* 9R-BaMnO3 (R-3m), (01-12) surface, ending in half a plane of O over Ba, from the bulk band edges: r2SCAN+U electron affinity χ 2.63 eV
* Ca(Lu0.75Al0.25)2O4 (Pnma), random-alloy phase: r2SCAN heat of mixing 52.6 meV/atom, interaction parameter of mixing Ω_mix 0.982 eV per shared site, density 7.35 g/cm³, relative excess volume V^E/V_Vegard 1.1 %
* ordered CdTe0.25Se0.75 (Pmm2), interstitial hydrogen (H_i): HSE06 (0/+) CTL above the VBM 1.27 eV, (0/+) CTL below the CBM 0.01 eV
* MgGeTeO6 (P-31c), antimony-on-tellurium substitution (Sb_Te), reservoirs: phases into which the host would decompose: r2SCAN with HSE06 band edges (remark: further charges may be stable) formation energy for EF in the middle of the band gap 1.40 eV
* cubic VN, dilute Al impurity: r2SCAN (remark: it replaces V; with a chemical potential of -1.42 eV for the replaced atom) heat of solution with respect to the pure elemental solute -1.58 eV
* rutile GeO2 (P42/mnm), F on O's site next to interstitial H: HSE06 (remark: at or just beyond a band edge in HSE06) (0/2+) CTL above the VBM 3.83 eV, (0/2+) CTL below the CBM -0.09 eV
* Sr2BaO3 (Immm), strontium-on-barium antisite (Sr_Ba), growth conditions giving the lowest defect formation energy: r2SCAN with HSE06 band edges (remark: Its formation energy is below zero at every Fermi level, so either the crystal takes up this defect in bulk, or a competing phase that would limit it isn't listed) formation energy at the VBM for charge state 0 -0.24 eV
* ferroelectric orthorhombic HfO2, tantalum–strontium complex (Ta_Hf–Sr_Hf): r2SCAN (remark: some electrons of Sr_Hf–Ta_Hf(-4) may be the host's own) binding energy ((Sr_Hf-Ta_Hf)⁴⁻ from Sr_Hf²⁻ + Ta_Hf²⁻, > 0 is attractive) -0.07 eV